{"compound": "Y-doped wurtzite AlN with Y on 50% of cation sites", "system": "stress-free, one quasi-random Al24Y24N48 cell", "method": "HSE06", "remark": "not checked against measurements", "lattice constant a [Å]": 3.514, "lattice constant c [Å]": 5.137}
{"compound": "amorphous WO3 with 4.1 OH per nm² (a model of tungsten's native oxide)", "system": "reaction Ru(tmm)(CO)3 → Ru(tmm)(CO)2* + CO (Ru(tmm)(CO)3 = tricarbonyl(trimethylenemethane)ruthenium) at a full inhibitor layer of butylphosphonic acid (bound by BuPO3H2 + OH* → PC4H10O3* + H2O; 1.4 per nm²), less one molecule per cell,, 1.46 nm² cell", "method": "r²SCAN+rVV10", "remark": "not checked against measurements; an unconfirmed saddle; one patch of a glass that a learned potential made", "transition-state energy (relative to the separated reactants) [eV]": 0.87, "activation barrier (from the adsorbed state) [eV]": 1.62, "shift of the transition-state energy by the inhibitor (inhibited less uninhibited surface, each at its best site) [eV]": -0.06}